Relaxed structures from a DFT study of Al(CH3CH(CH2)CH3)3I adsorbed on Al-terminated D023-ZrAl3(110)

They can include metastable forms and reference structures, such as a clean host or a free molecule. Learned potentials proposed many of the starting structures, and made any amorphous part.

A slab (Al111C12H27IZr30), relaxed in rev-vdW-DF2 with the first 80 atoms held:
181
Lattice="16.5987 0 0 -7.5872 14.7631 0 0 0 30" pbc="T T F"
Al 8.299 0 6
Al 15.389 0.738 6
Al 5.881 1.476 6
Al 12.971 2.215 6
Al 3.462 2.953 6
Al 10.552 3.691 6
Al 1.044 4.429 6
Al 8.134 5.167 6
Al -1.375 5.905 6
Al 5.715 6.643 6
Al -3.794 7.382 6
Al 3.296 8.12 6
Al 10.386 8.858 6
Al 0.878 9.596 6
Al 7.968 10.334 6
Al -1.541 11.072 6
Al 5.549 11.81 6
Al -3.959 12.549 6
Al 3.131 13.287 6
Al -6.378 14.025 6
Al 3.546 0.37 7.417
Zr 10.692 1.2 7.417
Zr 1.07 1.753 7.417
Al 8.216 2.583 7.417
Al -1.292 3.323 7.417
Zr 5.854 4.153 7.417
Zr 12.831 4.705 7.417
Al 3.379 5.535 7.417
Al 10.47 6.275 7.417
Zr 1.017 7.105 7.417
Zr 7.994 7.658 7.417
Al -1.458 8.488 7.417
Al 5.633 9.228 7.417
Zr -3.82 10.058 7.417
Zr 3.157 10.611 7.417
Al 10.303 11.441 7.417
Al 0.796 12.181 7.417
Zr 7.942 13.011 7.417
Zr -1.68 13.563 7.417
Al 5.466 14.393 7.417
Al 8.299 0 8.834
Al 15.389 0.738 8.834
Al 5.881 1.476 8.834
Al 12.971 2.215 8.834
Al 3.462 2.953 8.834
Al 10.552 3.691 8.834
Al 1.044 4.429 8.834
Al 8.134 5.167 8.834
Al -1.375 5.905 8.834
Al 5.715 6.643 8.834
Al -3.794 7.382 8.834
Al 3.296 8.12 8.834
Al 10.386 8.858 8.834
Al 0.878 9.596 8.834
Al 7.968 10.334 8.834
Al -1.541 11.072 8.834
Al 5.549 11.81 8.834
Al -3.959 12.549 8.834
Al 3.131 13.287 8.834
Al -6.378 14.025 8.834
Zr 3.488 0.276 10.25
Al 10.634 1.106 10.25
Al 1.127 1.846 10.25
Zr 8.273 2.676 10.25
Zr -1.349 3.229 10.25
Al 5.797 4.059 10.25
Al 12.889 4.799 10.25
Zr 3.436 5.629 10.25
Zr 10.413 6.182 10.25
Al 0.96 7.012 10.25
Al 8.051 7.752 10.25
Zr -1.401 8.582 10.25
Zr 5.576 9.134 10.25
Al -3.877 9.964 10.25
Al 3.214 10.704 10.25
Zr 10.36 11.534 10.25
Zr 0.738 12.087 10.25
Al 7.885 12.917 10.25
Al -1.623 13.657 10.25
Zr 5.523 14.487 10.25
Al 5.881 1.473 11.571
Al 3.461 2.951 11.572
Al 1.046 4.426 11.579
Al -1.379 5.906 11.573
Al 12.802 7.383 11.583
Al 10.386 8.86 11.582
Al 7.967 10.337 11.585
Al 5.552 11.812 11.585
Al 3.132 13.289 11.581
Al 0.713 14.762 11.583
Al 15.374 0.75 11.726
Al 12.989 2.204 11.725
Al 10.539 3.699 11.721
Al 8.153 5.156 11.725
Al 5.707 6.648 11.691
Al 3.304 8.115 11.688
Al 0.859 9.609 11.72
Al -1.529 11.064 11.72
Al -3.978 12.559 11.723
Al -6.362 14.016 11.725
Zr 5.85 4.135 13.044
Zr 1.002 7.095 13.029
Zr 3.162 10.624 13.048
Zr -1.675 13.574 13.048
Zr 10.689 1.189 13.053
Zr 1.079 1.768 13.053
Zr 12.838 4.715 13.051
Zr 8.001 7.669 13.052
Zr -3.831 10.05 13.053
Zr 7.935 13.001 13.056
Al 3.502 0.298 13.411
Al 8.269 2.659 13.411
Al -1.329 3.259 13.432
Al 3.44 5.644 13.362
Al 10.424 6.196 13.407
Al -1.417 8.57 13.408
Al 5.554 9.104 13.394
Al 10.347 11.518 13.416
Al 0.745 12.106 13.403
Al 5.513 14.469 13.417
Al 8.299 -0.001 14.232
Al 5.886 1.48 14.214
Al 3.465 2.962 14.213
Al -1.376 5.919 14.223
Al 12.802 7.382 14.233
Al 10.381 8.854 14.23
Al 7.952 10.329 14.234
Al 5.55 11.795 14.233
Al 3.128 13.281 14.229
Al 1.066 4.442 14.257
Al 15.38 0.752 14.562
Al 12.985 2.211 14.563
Al 10.551 3.693 14.555
Al 8.157 5.15 14.563
Al 5.789 6.576 14.574
Al 3.193 8.162 14.568
Al 0.85 9.61 14.552
Al -1.539 11.072 14.554
Al -3.971 12.559 14.56
Al -6.361 14.025 14.561
H 1.662 5.657 16.205
H -0.785 5.484 16.479
H 3.098 2.319 16.681
H 1.222 3.984 16.714
H 5.487 1.514 16.928
C 1.254 5.047 17.044
I 4.43 7.366 16.994
H 0.32 7.638 17.067
H 4.29 0.227 17.25
H 4.846 3.954 17.213
C -0.147 5.538 17.407
C 4.676 1.196 17.607
C 3.579 2.261 17.687
C -0.159 7.005 17.834
C 4.153 3.649 18.023
H -1.19 7.367 17.973
H -0.871 3.587 18.062
Al 2.809 5.088 18.341
H 2.077 0.835 18.401
C -0.833 4.627 18.425
H 5.132 1.042 18.599
H -1.865 4.956 18.619
C 2.491 1.819 18.671
H 1.648 2.531 18.703
H 0.382 7.15 18.781
H 4.788 3.558 18.924
H -0.292 4.633 19.386
H 2.902 1.742 19.691
H 2.488 7.135 19.823
H 5.374 5.632 20.001
C 2.564 6.058 20.066
H 1.555 5.784 20.431
H 5.02 7.317 20.447
C 4.991 6.278 20.808
H 3.871 3.718 21
C 3.572 5.871 21.216
H 5.688 6.196 21.656
C 3.545 4.442 21.763
H 3.271 6.54 22.046
H 2.53 4.158 22.083
H 4.214 4.334 22.63

A slab (Al111C12H27IZr30), relaxed in rev-vdW-DF2 with the first 80 atoms held:
181
Lattice="16.5987 0 0 -7.5872 14.7631 0 0 0 30" pbc="T T F"
Al 8.299 0 6
Al 15.389 0.738 6
Al 5.881 1.476 6
Al 12.971 2.215 6
Al 3.462 2.953 6
Al 10.552 3.691 6
Al 1.044 4.429 6
Al 8.134 5.167 6
Al -1.375 5.905 6
Al 5.715 6.643 6
Al -3.794 7.382 6
Al 3.296 8.12 6
Al 10.386 8.858 6
Al 0.878 9.596 6
Al 7.968 10.334 6
Al -1.541 11.072 6
Al 5.549 11.81 6
Al -3.959 12.549 6
Al 3.131 13.287 6
Al -6.378 14.025 6
Al 3.546 0.37 7.417
Zr 10.692 1.2 7.417
Zr 1.07 1.753 7.417
Al 8.216 2.583 7.417
Al -1.292 3.323 7.417
Zr 5.854 4.153 7.417
Zr 12.831 4.705 7.417
Al 3.379 5.535 7.417
Al 10.47 6.275 7.417
Zr 1.017 7.105 7.417
Zr 7.994 7.658 7.417
Al -1.458 8.488 7.417
Al 5.633 9.228 7.417
Zr -3.82 10.058 7.417
Zr 3.157 10.611 7.417
Al 10.303 11.441 7.417
Al 0.796 12.181 7.417
Zr 7.942 13.011 7.417
Zr -1.68 13.563 7.417
Al 5.466 14.393 7.417
Al 8.299 0 8.834
Al 15.389 0.738 8.834
Al 5.881 1.476 8.834
Al 12.971 2.215 8.834
Al 3.462 2.953 8.834
Al 10.552 3.691 8.834
Al 1.044 4.429 8.834
Al 8.134 5.167 8.834
Al -1.375 5.905 8.834
Al 5.715 6.643 8.834
Al -3.794 7.382 8.834
Al 3.296 8.12 8.834
Al 10.386 8.858 8.834
Al 0.878 9.596 8.834
Al 7.968 10.334 8.834
Al -1.541 11.072 8.834
Al 5.549 11.81 8.834
Al -3.959 12.549 8.834
Al 3.131 13.287 8.834
Al -6.378 14.025 8.834
Zr 3.488 0.276 10.25
Al 10.634 1.106 10.25
Al 1.127 1.846 10.25
Zr 8.273 2.676 10.25
Zr -1.349 3.229 10.25
Al 5.797 4.059 10.25
Al 12.889 4.799 10.25
Zr 3.436 5.629 10.25
Zr 10.413 6.182 10.25
Al 0.96 7.012 10.25
Al 8.051 7.752 10.25
Zr -1.401 8.582 10.25
Zr 5.576 9.134 10.25
Al -3.877 9.964 10.25
Al 3.214 10.704 10.25
Zr 10.36 11.534 10.25
Zr 0.738 12.087 10.25
Al 7.885 12.917 10.25
Al -1.623 13.657 10.25
Zr 5.523 14.487 10.25
Al 8.299 0.001 11.582
Al 5.881 1.476 11.583
Al 3.464 2.952 11.583
Al 1.045 4.427 11.582
Al -1.373 5.905 11.56
Al -3.788 7.382 11.612
Al 10.389 8.859 11.583
Al 7.967 10.335 11.565
Al 5.546 11.811 11.582
Al 3.129 13.288 11.582
Al 15.375 0.748 11.717
Al 12.986 2.206 11.718
Al 10.54 3.704 11.72
Al 8.153 5.159 11.72
Al 5.7 6.653 11.719
Al 3.312 8.11 11.719
Al 0.859 9.605 11.72
Al -1.528 11.061 11.715
Al -3.975 12.557 11.715
Al -6.363 14.014 11.72
Zr 12.848 4.715 13.038
Zr 1.015 7.092 13.047
Zr 8 7.674 13.04
Zr -3.832 10.047 13.036
Zr 7.928 13.005 13.045
Zr 10.684 1.194 13.052
Zr 1.079 1.76 13.051
Zr 5.853 4.144 13.051
Zr 3.157 10.62 13.052
Zr -1.677 13.569 13.054
Al 3.496 0.285 13.424
Al 8.271 2.672 13.429
Al -1.337 3.236 13.413
Al 3.432 5.613 13.411
Al 10.452 6.232 13.422
Al -1.435 8.541 13.405
Al 5.579 9.15 13.416
Al 10.338 11.506 13.413
Al 0.74 12.096 13.428
Al 5.51 14.477 13.411
Al 8.298 0.001 14.231
Al 5.882 1.477 14.231
Al 3.466 2.951 14.232
Al 1.053 4.426 14.232
Al -1.358 5.89 14.2
Al 7.943 10.34 14.213
Al 5.542 11.818 14.229
Al 3.127 13.288 14.231
Al 10.375 8.873 14.284
Al -3.79 7.396 14.385
Al -1.552 11.045 14.549
Al -3.974 12.535 14.545
Al 15.379 0.741 14.554
Al 12.979 2.221 14.554
Al 10.559 3.719 14.553
Al 8.155 5.182 14.553
Al 5.715 6.653 14.555
Al 3.304 8.113 14.557
Al 0.858 9.59 14.552
Al -6.378 14.012 14.552
H 8.402 10.177 16.264
H 10.014 8.172 16.505
H 10.834 9.8 16.453
C 10.148 9.144 17.035
I -3.429 7.078 17.084
H 7.621 7.998 17.127
H -2.56 10.091 17.198
C 8.8 9.822 17.268
H -4.616 11.634 17.317
H 10.262 5.811 17.564
H 9.596 11.819 17.651
C 7.732 8.869 17.794
H -1.507 11.411 17.791
H -3.531 12.952 17.837
H 6.756 9.375 17.858
C -2.166 10.584 18.105
C 8.898 11.098 18.102
H 8.642 6.136 18.233
H 7.913 11.584 18.186
C -4.151 12.113 18.197
H 9.319 4.492 18.295
C 9.569 5.562 18.386
Al 11.328 8.604 18.619
H -1.549 9.841 18.634
H 7.99 8.498 18.797
H -4.962 12.534 18.811
C -3.311 11.102 18.979
H 9.254 10.876 19.122
H 12.227 5.229 19.223
C -4.16 9.964 19.575
C 10.203 5.865 19.749
H -2.846 11.657 19.818
H 11.205 3.929 19.874
C 11.448 5 19.965
C 10.509 7.364 19.955
H 9.558 7.886 20.192
H -3.504 9.341 20.217
H -4.884 10.411 20.289
H 9.468 5.557 20.519
H 11.112 7.474 20.877
H 11.876 5.167 20.965

A slab (Al111C12H27IZr30), relaxed in rev-vdW-DF2 with the first 80 atoms held:
181
Lattice="16.5987 0 0 -7.5872 14.7631 0 0 0 30" pbc="T T F"
Al 8.299 0 6
Al 15.389 0.738 6
Al 5.881 1.476 6
Al 12.971 2.215 6
Al 3.462 2.953 6
Al 10.552 3.691 6
Al 1.044 4.429 6
Al 8.134 5.167 6
Al -1.375 5.905 6
Al 5.715 6.643 6
Al -3.794 7.382 6
Al 3.296 8.12 6
Al 10.386 8.858 6
Al 0.878 9.596 6
Al 7.968 10.334 6
Al -1.541 11.072 6
Al 5.549 11.81 6
Al -3.959 12.549 6
Al 3.131 13.287 6
Al -6.378 14.025 6
Al 3.546 0.37 7.417
Zr 10.692 1.2 7.417
Zr 1.07 1.753 7.417
Al 8.216 2.583 7.417
Al -1.292 3.323 7.417
Zr 5.854 4.153 7.417
Zr 12.831 4.705 7.417
Al 3.379 5.535 7.417
Al 10.47 6.275 7.417
Zr 1.017 7.105 7.417
Zr 7.994 7.658 7.417
Al -1.458 8.488 7.417
Al 5.633 9.228 7.417
Zr -3.82 10.058 7.417
Zr 3.157 10.611 7.417
Al 10.303 11.441 7.417
Al 0.796 12.181 7.417
Zr 7.942 13.011 7.417
Zr -1.68 13.563 7.417
Al 5.466 14.393 7.417
Al 8.299 0 8.834
Al 15.389 0.738 8.834
Al 5.881 1.476 8.834
Al 12.971 2.215 8.834
Al 3.462 2.953 8.834
Al 10.552 3.691 8.834
Al 1.044 4.429 8.834
Al 8.134 5.167 8.834
Al -1.375 5.905 8.834
Al 5.715 6.643 8.834
Al -3.794 7.382 8.834
Al 3.296 8.12 8.834
Al 10.386 8.858 8.834
Al 0.878 9.596 8.834
Al 7.968 10.334 8.834
Al -1.541 11.072 8.834
Al 5.549 11.81 8.834
Al -3.959 12.549 8.834
Al 3.131 13.287 8.834
Al -6.378 14.025 8.834
Zr 3.488 0.276 10.25
Al 10.634 1.106 10.25
Al 1.127 1.846 10.25
Zr 8.273 2.676 10.25
Zr -1.349 3.229 10.25
Al 5.797 4.059 10.25
Al 12.889 4.799 10.25
Zr 3.436 5.629 10.25
Zr 10.413 6.182 10.25
Al 0.96 7.012 10.25
Al 8.051 7.752 10.25
Zr -1.401 8.582 10.25
Zr 5.576 9.134 10.25
Al -3.877 9.964 10.25
Al 3.214 10.704 10.25
Zr 10.36 11.534 10.25
Zr 0.738 12.087 10.25
Al 7.885 12.917 10.25
Al -1.623 13.657 10.25
Zr 5.523 14.487 10.25
Al 8.302 0.001 11.585
Al 5.883 1.478 11.581
Al 3.464 2.951 11.582
Al 1.044 4.425 11.569
Al -1.376 5.903 11.57
Al -3.791 7.378 11.581
Al 10.383 8.858 11.573
Al 7.965 10.335 11.583
Al 5.549 11.812 11.582
Al 3.13 13.289 11.585
Al 15.371 0.749 11.723
Al 12.987 2.205 11.724
Al 10.538 3.702 11.726
Al 8.152 5.156 11.725
Al 5.702 6.651 11.721
Al 3.316 8.108 11.725
Al 0.871 9.6 11.691
Al -1.534 11.067 11.688
Al -3.978 12.561 11.721
Al -6.365 14.016 11.72
Zr 1.076 1.762 13.048
Zr 1.014 7.086 13.042
Zr -3.836 10.046 13.032
Zr -1.675 13.576 13.049
Zr 10.685 1.19 13.056
Zr 5.852 4.14 13.052
Zr 12.842 4.72 13.053
Zr 8.001 7.667 13.051
Zr 3.164 10.621 13.052
Zr 7.931 13.002 13.053
Al 3.496 0.293 13.404
Al 8.264 2.658 13.417
Al -1.334 3.248 13.411
Al 3.433 5.61 13.411
Al 10.433 6.211 13.431
Al -1.397 8.594 13.361
Al 5.587 9.148 13.407
Al 10.345 11.522 13.408
Al 0.717 12.055 13.396
Al 5.51 14.47 13.417
Al 5.879 1.47 14.229
Al 3.463 2.95 14.231
Al 1.051 4.431 14.211
Al -1.368 5.911 14.208
Al 10.385 8.87 14.221
Al 7.965 10.334 14.233
Al 5.544 11.806 14.23
Al 3.115 13.281 14.234
Al 0.713 14.747 14.233
Al -3.771 7.391 14.263
Al 15.379 0.748 14.561
Al 12.988 2.214 14.561
Al 10.544 3.705 14.563
Al 8.149 5.163 14.563
Al 5.714 6.645 14.555
Al 3.32 8.101 14.562
Al 0.953 9.527 14.573
Al -1.643 11.112 14.567
Al -3.987 12.56 14.555
Al -6.375 14.024 14.554
H -3.173 8.525 16.186
H 10.978 8.223 16.534
H -1.573 5.194 16.693
H 13.066 6.822 16.677
H 0.857 4.519 16.906
C -3.54 7.88 17.02
I -0.391 10.298 16.998
H -4.584 10.429 17.078
H 0.1 6.923 17.159
H -0.263 3.177 17.28
C 11.649 8.31 17.431
C 0.077 4.173 17.608
C -1.072 5.181 17.69
C -5.001 9.775 17.863
C -0.564 6.604 17.986
H 11.058 6.329 18.132
H 10.561 10.094 18.053
Al -1.968 7.984 18.289
H 14.11 3.697 18.457
C 11.057 7.372 18.485
H 0.563 4.065 18.593
C -2.118 4.705 18.703
H 13.606 5.376 18.74
H 10.019 7.649 18.723
H -4.422 9.938 18.785
H 0.088 6.571 18.881
H 11.639 7.417 19.42
H -1.683 4.665 19.715
H -2.288 10.042 19.743
C -2.131 8.977 20.001
H 0.003 8.908 20.401
H -3.058 8.675 20.527
H -0.976 6.66 20.99
C -0.944 8.852 20.975
H -0.858 10.973 21.492
C -0.973 7.502 21.697
C -0.927 9.996 21.994
H -1.885 7.423 22.312
H -0.107 7.381 22.364
H -1.854 9.99 22.591
H -0.077 9.91 22.689

A slab (Al111C12H27IZr30), relaxed in rev-vdW-DF2 with the first 80 atoms held:
181
Lattice="16.5987 0 0 -7.5872 14.7631 0 0 0 30" pbc="T T F"
Al 8.299 0 6
Al 15.389 0.738 6
Al 5.881 1.476 6
Al 12.971 2.215 6
Al 3.462 2.953 6
Al 10.552 3.691 6
Al 1.044 4.429 6
Al 8.134 5.167 6
Al -1.375 5.905 6
Al 5.715 6.643 6
Al -3.794 7.382 6
Al 3.296 8.12 6
Al 10.386 8.858 6
Al 0.878 9.596 6
Al 7.968 10.334 6
Al -1.541 11.072 6
Al 5.549 11.81 6
Al -3.959 12.549 6
Al 3.131 13.287 6
Al -6.378 14.025 6
Al 3.546 0.37 7.417
Zr 10.692 1.2 7.417
Zr 1.07 1.753 7.417
Al 8.216 2.583 7.417
Al -1.292 3.323 7.417
Zr 5.854 4.153 7.417
Zr 12.831 4.705 7.417
Al 3.379 5.535 7.417
Al 10.47 6.275 7.417
Zr 1.017 7.105 7.417
Zr 7.994 7.658 7.417
Al -1.458 8.488 7.417
Al 5.633 9.228 7.417
Zr -3.82 10.058 7.417
Zr 3.157 10.611 7.417
Al 10.303 11.441 7.417
Al 0.796 12.181 7.417
Zr 7.942 13.011 7.417
Zr -1.68 13.563 7.417
Al 5.466 14.393 7.417
Al 8.299 0 8.834
Al 15.389 0.738 8.834
Al 5.881 1.476 8.834
Al 12.971 2.215 8.834
Al 3.462 2.953 8.834
Al 10.552 3.691 8.834
Al 1.044 4.429 8.834
Al 8.134 5.167 8.834
Al -1.375 5.905 8.834
Al 5.715 6.643 8.834
Al -3.794 7.382 8.834
Al 3.296 8.12 8.834
Al 10.386 8.858 8.834
Al 0.878 9.596 8.834
Al 7.968 10.334 8.834
Al -1.541 11.072 8.834
Al 5.549 11.81 8.834
Al -3.959 12.549 8.834
Al 3.131 13.287 8.834
Al -6.378 14.025 8.834
Zr 3.488 0.276 10.25
Al 10.634 1.106 10.25
Al 1.127 1.846 10.25
Zr 8.273 2.676 10.25
Zr -1.349 3.229 10.25
Al 5.797 4.059 10.25
Al 12.889 4.799 10.25
Zr 3.436 5.629 10.25
Zr 10.413 6.182 10.25
Al 0.96 7.012 10.25
Al 8.051 7.752 10.25
Zr -1.401 8.582 10.25
Zr 5.576 9.134 10.25
Al -3.877 9.964 10.25
Al 3.214 10.704 10.25
Zr 10.36 11.534 10.25
Zr 0.738 12.087 10.25
Al 7.885 12.917 10.25
Al -1.623 13.657 10.25
Zr 5.523 14.487 10.25
Al 8.296 0 11.576
Al 5.882 1.473 11.586
Al 3.46 2.952 11.572
Al 1.042 4.429 11.584
Al -1.374 5.907 11.582
Al -3.795 7.384 11.586
Al 10.389 8.859 11.585
Al 7.969 10.337 11.582
Al 5.55 11.811 11.584
Al 3.13 13.284 11.58
Al 15.376 0.746 11.721
Al 12.991 2.202 11.725
Al 10.545 3.695 11.689
Al 8.142 5.161 11.69
Al 5.696 6.655 11.72
Al 3.309 8.112 11.72
Al 0.86 9.606 11.722
Al -1.525 11.063 11.723
Al -3.974 12.559 11.723
Al -6.36 14.014 11.722
Zr 10.686 1.183 13.044
Zr 1.078 1.762 13.05
Zr 5.842 4.141 13.041
Zr 12.842 4.717 13.046
Zr 7.997 7.674 13.044
Zr 1.008 7.096 13.053
Zr -3.828 10.046 13.056
Zr 3.161 10.622 13.052
Zr 7.939 12.999 13.053
Zr -1.67 13.577 13.052
Al 3.509 0.304 13.406
Al 8.28 2.694 13.382
Al -1.335 3.242 13.406
Al 3.423 5.62 13.412
Al 10.398 6.16 13.366
Al -1.416 8.562 13.415
Al 5.581 9.153 13.41
Al 10.349 11.514 13.416
Al 0.75 12.105 13.416
Al 5.518 14.468 13.408
Al 8.302 0.005 14.217
Al 3.463 2.964 14.213
Al 1.043 4.429 14.236
Al -1.379 5.899 14.231
Al 12.79 7.375 14.236
Al 10.385 8.842 14.236
Al 7.965 10.328 14.231
Al 5.55 11.811 14.235
Al 3.135 13.291 14.229
Al 5.896 1.488 14.268
Al 15.389 0.74 14.555
Al 12.998 2.196 14.562
Al 10.644 3.626 14.559
Al 8.036 5.227 14.562
Al 5.69 6.657 14.554
Al 3.297 8.12 14.552
Al 0.865 9.603 14.558
Al -1.528 11.069 14.557
Al -3.97 12.563 14.553
Al -6.36 14.022 14.557
H 3.907 0.52 16.522
H 6.761 1.381 16.654
H 5.667 2.796 16.751
I 9.376 4.551 16.942
H 9.164 1.084 17.073
H 6.22 5.353 17.209
H 3.373 2.046 17.277
H 10.626 0.139 17.425
C 6.189 2.028 17.353
H 3.799 5.669 17.446
C 3.812 1.056 17.484
H -1.68 14.003 17.496
H 5.402 7.648 17.711
C 9.702 0.544 17.871
H 3.098 0.495 18.109
H 4.237 4.075 18.113
C 5.181 1.175 18.163
C 4.363 5.161 18.247
C 5.839 5.564 18.235
H 1.487 14.454 18.181
H 7.037 7.386 18.373
C -1.84 14.544 18.446
C 5.984 7.073 18.453
Al 7.406 3.018 18.601
H 10.615 2.303 18.676
H -0.873 14.593 18.967
C 10.013 1.457 19.06
H 4.998 1.667 19.143
H -2.53 13.949 19.063
H 3.901 5.433 19.211
C 6.658 4.745 19.257
H 5.623 7.354 19.456
H 11.819 0.355 19.635
H 7.514 5.344 19.619
C 8.738 2.035 19.706
C 10.878 0.713 20.084
H 8.187 1.2 20.189
H 6.039 4.568 20.159
H 9.032 2.699 20.54
H 2.751 14.602 20.481
H 11.133 1.363 20.934
